| Formula | Space group | Theory | CIELAB lightness L* | CIELAB a* | CIE b* | Chroma C* |
|---|---|---|---|---|---|---|
| tetragonal Co₄YGe₆ | I4̄2m | r²SCAN | 77 | -1 | 2 | 2 |